Simulation summary

Q: What does HISS give for V₃C₂N [Immm]?
A: The D(E) averaged from about 0.2 eV below to about 0.2 eV above E_F is 0.372 states/eV per atom, the Hill shear modulus is 244.8 GPa, the Young's modulus (Voigt–Reuss–Hill average) is 599.7 GPa, the ν_VRH is 0.225, the longitudinal wave velocity of the polycrystalline aggregate is 10.52 km/s and the transverse acoustic velocity v_T in polycrystalline form is 6.267 km/s.

Q: What does LDA give for WMoN2 [Amm2] (remark: doubtful: it includes the strain energy of another functional's geometry)?
A: The formation energy per atom is -0.86 eV/atom.